At the GGA-PBEsol level, adsorbed atomic C on the (111) surface of Rh in Fm-3m (unreconstructed, with the B step (close-packed, with a triangular microfacet), on the vicinal (332) surface with terraces 12.3 Å wide, one C per 8.0 Å of step, with C at the step, bonded to 2 Rh of the step's edge and 1 Rh of the step's foot) shows a height h above the ideal (unrelaxed) step edge of -0.25 Å, an in-plane offset Δx from the unrelaxed step edge in the step-down direction of 1.26 Å and a minimum C-Rh distance of 1.89 Å.